crystal  symmetry  case  theory  maximum host-atom displacement Δr<sub>max</sub> [Å]
MoNbS<sub>8</sub>W<sub>2</sub>  Pmm2  neutral O in an interstitial position, 24-atom supercell  PBE+D3(BJ)  0.133
Ge<sub>3</sub>O<sub>8</sub>Si  C2/m  neutral H in an interstitial position, 36-atom supercell  r²SCAN  0.179
AgClGaSb  R3m  neutral interstitial Ag, 28-atom supercell  GGA-PBE  2.017
AsGaInN  R3m  neutral As-on-Ga antisite, 28-atom supercell  GGA-PBE  0.066
AlO<sub>4</sub>ScZn  R3m  neutral interstitial Zn, 28-atom supercell  GGA-PBEsol  0.370
CuAu-ordered AsGa<sub>2</sub>P  -  neutral H in an interstitial position, 32-atom supercell  GGA-PBE  0.456
AlInO<sub>6</sub>Sc<sub>2</sub>  R3  neutral interstitial O, 40-atom supercell  GGA-PBE  0.644
MgCd2STe2  I-4m2  neutral H interstitial, 30-atom cell  GGA-PBE  0.875
AlGa<sub>3</sub>In<sub>2</sub>N<sub>6</sub>  Cm  neutral interstitial Al, 36-atom supercell  GGA-PBE  1.026
Cd<sub>2</sub>STe  R3m  neutral interstitial Te, 28-atom supercell  GGA-PBEsol  2.730
rhombohedral Sb  -  neutral H in an interstitial position, 32-atom supercell  GGA-PBEsol  0.220
Ca3PI3  I4132  neutral Cu interstitial, 28-atom cell  r²SCAN  0.367